Calculated properties

HSE12s predicts that the (100) surface of Ti6C2N (space group P42/mnm) (9.9 Å film) has a theoretical band gap of 0.00 eV.